Calculated properties

Li2UF6 [P31m] was studied in HSE06, where its formation energy from the elements equals -3.59 eV per atom. Within r2SCAN, for the best-conducting or the mean polarisation, InLiSb [#216] is found to have a photon energy at which the interband ε2 reaches 1 for the best-conducting or the mean polarization of 0.77 eV and a ħω_p of the lowest plasmon (most conductive polarisation or polarisation average) of 13.01 eV. Within r2SCAN, Au2La [#191] is found to have a D_calc of 12.13 g cm⁻³, an energy relative to the most stable decomposition products of -49 meV atom⁻¹, a cohesive energy of 4.48 eV per atom and a DOS at the Fermi level of 0.72 per eV per atom. Within r2SCAN+rVV10, NH4Na2I3 [Imm2] (remark: without LO-TO splitting) is found to have an ω_max(Γ) of 3431 cm^-1. Within r2SCAN, B2 IrSc [#221] is found to have a net spin moment of 0.00 Bohr magnetons per atom. lutetium monogermanide (LuGe) [#63] was studied in r2SCAN, where its D_calc equals 9.81 g cm⁻³, its energy relative to the most stable decomposition products equals -26 meV atom⁻¹, its cohesive energy equals 4.98 eV per atom and its DOS at the Fermi level equals 0.38 per eV per atom. Within r2SCAN+rVV10, vacancy-ordered double perovskite cesium hexabromoplatinate(IV) [#225] is found to have a net spin moment of 0.00 Bohr magnetons per atom. Within r2SCAN, Cl2HLi [#113] is found to have a formation energy from the elements of -1.29 eV per atom. Within r2SCAN, NaBa2Pt [R-3m] is found to have a formation energy from the elements of -0.51 eV per atom. Within r2SCAN, Cs2Pb2S3 [#199] is found to have a formation energy from the elements of -0.95 eV per atom. Within r2SCAN+rVV10, ClCsF2Pb [#99] (remark: without LO-TO splitting) is found to have an ω_max(Γ) of 153 cm^-1. ScInS2Cl2 [Pmmn] was studied in r2SCAN, where its separation ΔE between the top valence band and the next lower band at the hole band edge equals 0.26 eV, its closest approach in energy of the top valence band to the next lower band around the VBM equals 0.23 eV and its average in-plane mh* equals 0.59 mₑ.